Crystal  Space group  System  Theory  Remark  Result
low-cristobalite SiO2(101) (single-silanol coverage: 4.9 nm⁻²)  -  band of the antisymmetric Ga-C stretch of CH3 bonded to Ga (2 modes per cell) at the reacting site after the step Hf-O-H* + GaMe3 → Hf-O-GaMe2* + CH4 (earlier: HfCl4 binds at O-H and loses Cl as HCl, then H2O replaces the grafted group's Cl with OH, releasing HCl (three times)), slab model with a cell area of 1.6 nm²  rev-vdW-DF2  not checked against measurements; the product may have lower forms; less sure, as it couples to atoms that were held  IR intensity per cell with the field normal to the surface 16 km/mol
BN  F-43m  C on B's site next to Mg on B's site, charge +1, spin 1/2, about Cs symmetry, nucleus: Mg with 4 N at 1.83 to 1.85 Å, part of the defect, 1.85 Å from the atom with the most spin  PBEsol on HSE06 geometries  the isotropic part lacks core polarization  ²⁵Mg Fermi contact term a_iso 3.12 MHz; anisotropic ²⁵Mg hyperfine coupling constant b (A∥ = a + 2b) -2.65 MHz
reaction Pt(CH3)2(cod)* + O* → Pt(CH3)2* + cyclo[CH(O)CH2CH2CHCHCH2CH2CH]* on Pt(111)  -  cod: 1,5-cyclooctadiene  rev-vdW-DF2  this method missed its lab check; only an estimate, as no saddle converged  activation energy Ea (reference: reactants adsorbed separately) 1.55 eV
β-Ga2O3  C2/m  Zr on Ga's site next to a vacancy of Ga, on the Ga site with 4 O neighbours at a mean 1.84 Å and the Ga site with 4 O neighbours at a mean 1.84 Å, net spin 2 μB at charge 0 and 1 μB at charge -1  HSE06 hybrid DFT  it has rearranged away from the named sites; one charge is never the lowest (negative U); the carrier changes its orbital on the way; the host also self-traps holes; from an extrapolated curve; such barriers missed their lab check, and real ones can be far lower  hole capture barrier Eb (classical, CCD, initial charge state q = -1) 0.09 eV